Simulation summary

F on O's site next to W on Hf's site in HfZrO4 in Pc (polar orthorhombic phase, Hf and Zr in alternate (001) planes, charge -1, spin 1, on the O site with 2 Hf and 1 Zr at a mean 2.11 Å, about C1 symmetry, nucleus: W with 5 O at 2.05 to 2.25 Å, 1 F at 2.32 Å and 1 Zr at 2.81 Å, part of the defect and with the most spin) was studied in HSE06 (remark: transition-metal guests' couplings missed their lab check; much of the isotropic part may be the PAW potential's error; the PAW potential made test molecules' isotropic parts too large; the orbital term is left out, and may be large; the isotropic part lacks core polarization; in a test radical the isotropic part was over 25% off the all-electron value), where its ¹⁸³W isotropic hyperfine coupling constant equals -151 MHz.
Within PBEsol on HSE06 geometries, Mg on Zn's site next to W on In's site in InGaZnO4 in P2/m (Ga and Zn ordered in rows, charge +1, spin 1, on the In site with 6 O at a mean 2.19 Å, about C1 symmetry, nucleus: W with 6 O at 2.02 to 2.12 Å, part of the defect and with the most spin) (remark: transition-metal guests' couplings missed their lab check; sensitive to the k-mesh; much of the isotropic part may be the PAW potential's error; the PAW potential made test molecules' isotropic parts too large; rough, as it's sensitive to the k-mesh; the orbital term is left out, and may be large; the isotropic part lacks core polarization) is found to have a ¹⁸³W isotropic hyperfine coupling constant of -23.5 MHz.